Calculated properties

When Cl2 F2 Ru1 (P21/c) is calculated with r²SCAN+rVV10, the max. atomic moment is 1.01 Bohr magnetons, the magnetic polarization J is 0.00 T and the energy change from FM to the most stable non-FM ordering is -7 meV per magnetic atom. We ran r²SCAN on Cs2 Fe1 Li2 O4 (C2/m) and found that its max. atomic moment is 2.82 Bohr magnetons, its magnetic polarization J is 0.00 T and its energy change from FM to the most stable non-FM ordering is -7 meV per magnetic atom. We ran r²SCAN on Ca1 Mo6 S6 Se2 (R-3) (remark: the magnetic order is undecided) and found that its max. atomic moment is 0.12 Bohr magnetons, its magnetic polarization J is 0.05 T, its Fermi-level spin polarization magnitude is 15 % and its energy change from FM to the most stable non-FM ordering is 1 meV per magnetic atom. When Fe5Al3O12 (P1) is calculated with GGA-PBE, the max. atomic moment is 3.63 Bohr magnetons and the magnetic polarization J is 0.90 T. When Cl1 Mn1 O3 Sr2 (P4/nmm) is calculated with r²SCAN (remark: the magnetic order is undecided), the max. atomic moment is 3.26 Bohr magnetons, the magnetic polarization J is 0.42 T, the Fermi-level spin polarization magnitude is 100 % and the energy change from FM to the most stable non-FM ordering is 0.0 meV per magnetic atom. When Rb2NiPdF6 (I4/mmm) is calculated with HSE, the max. atomic moment is 1.73 Bohr magnetons, the magnetic polarization J is 0.00 T and the energy change from FM to the most stable non-FM ordering is -5 meV per magnetic atom. When Cu6 Ti3 W5 (P4mm) is calculated with GGA-PBE, the max. atomic moment is 0.30 Bohr magnetons, the magnetic polarization J is 0.02 T, the Fermi-level spin polarization magnitude is 5 % and the energy change from FM to the most stable non-FM ordering is 0.0 meV per magnetic atom. When Mn2 Os1 (Pnma) is calculated with r²SCAN, the max. atomic moment is 3.44 Bohr magnetons, the magnetic polarization J is 0.00 T, the Fermi-level spin polarization magnitude is 0.0 % and the energy change from FM to the most stable non-FM ordering is -315.4 meV per magnetic atom. We ran r²SCAN+U on Na2Mn5O10 (C2/m) and found that its max. atomic moment is 3.29 Bohr magnetons, its magnetic polarization J is 0.30 T and its energy change from FM to the most stable non-FM ordering is -19 meV per magnetic atom. When La1 Ni2 O6 Y1 (R3) is calculated with r²SCAN+U, the max. atomic moment is 1.44 Bohr magnetons, the magnetic polarization J is 0.21 T and the energy change from FM to the most stable non-FM ordering is 35 meV per magnetic atom. We ran r²SCAN+U on Mg2NiO3 (P3112) and found that its max. atomic moment is 1.68 Bohr magnetons, its magnetic polarization J is 0.00 T and its energy change from FM to the most stable non-FM ordering is -41 meV per magnetic atom. We ran r²SCAN on Ce2Mn2Co15 (R-3m) and found that its max. atomic moment is 3.49 Bohr magnetons, its magnetic polarization J is 1.38 T and its Fermi-level spin polarization magnitude is 55 %. When Al7 Ni3 O24 Yb6 (R-3c) is calculated with r²SCAN+U (remark: the magnetic order is undecided), the max. atomic moment is 1.06 Bohr magnetons, the magnetic polarization J is 0.08 T and the energy change from FM to the most stable non-FM ordering is 0.0 meV per magnetic atom. When clerite (MnSb2S4) is calculated with r²SCAN+rVV10, the max. atomic moment is 4.25 Bohr magnetons, the magnetic polarization J is 0.00 T and the energy change from FM to the most stable non-FM ordering is -20 meV per magnetic atom. When Ba2 Bi1 Ca1 O6 (Fm-3m) is calculated with r²SCAN, the max. atomic moment is 0.17 Bohr magnetons, the magnetic polarization J is 0.07 T, the Fermi-level spin polarization magnitude is 100 % and the energy change from FM to the most stable non-FM ordering is 9 meV per magnetic atom. We ran r²SCAN+U on Cl3 Cu1 Ni1 (Cmc21) and found that its max. atomic moment is 1.63 Bohr magnetons, its magnetic polarization J is 0.00 T and its energy change from FM to the most stable non-FM ordering is -19 meV per magnetic atom. When C2 Fe1 N2 (P-31m) is calculated with r²SCAN, the max. atomic moment is 3.39 Bohr magnetons, the magnetic polarization J is 0.00 T and the energy change from FM to the most stable non-FM ordering is -3 meV per magnetic atom. When Co4 O5 Zn1 (I-4) is calculated with r²SCAN+U, the max. atomic moment is 2.45 Bohr magnetons, the magnetic polarization J is 0.00 T and the energy change from FM to the most stable non-FM ordering is -64.5 meV per magnetic atom. When In1 O6 Ru1 Sr2 (P21/c) is calculated with GGA-PBE, the max. atomic moment is 1.49 Bohr magnetons, the magnetic polarization J is 0.00 T and the energy change from FM to the most stable non-FM ordering is -24 meV per magnetic atom. When Ba3 Co2 O8 (P2/m) is calculated with r²SCAN+U, the max. atomic moment is 0.94 Bohr magnetons, the magnetic polarization J is 0.00 T and the energy change from FM to the most stable non-FM ordering is -5.6 meV per magnetic atom. When Cs2 Fe1 H5 (Cm) is calculated with r²SCAN, the max. atomic moment is 0.07 Bohr magnetons, the magnetic polarization J is 0.00 T and the energy change from FM to the most stable non-FM ordering is 1 meV per magnetic atom. When F3 K1 V1 (P63/mmc) is calculated with r²SCAN, the max. atomic moment is 2.23 Bohr magnetons and the magnetic polarization J is 0.44 T. We ran r²SCAN+U on NiVF7 (P-1) and found that its max. atomic moment is 1.67 Bohr magnetons, its magnetic polarization J is 0.00 T and its energy change from FM to the most stable non-FM ordering is -2 meV per magnetic atom. We ran r²SCAN+U+rVV10 on Cl6 Co1 Ni1 Tl2 (P2/m) and found that its max. atomic moment is 2.65 Bohr magnetons, its magnetic polarization J is 0.00 T and its energy change from FM to the most stable non-FM ordering is -8 meV per magnetic atom.